Compound & Space group & Functional & Np–S nearest-neighbor distance [angstrom] & Pu–S nearest-neighbor distance [angstrom] & K–S nearest-neighbor distance [angstrom] \\
\hline
rhombohedral K3NpPu3S8 & R-3m & r2SCAN+rVV10 & 2.71 & 2.80 & 3.20 \\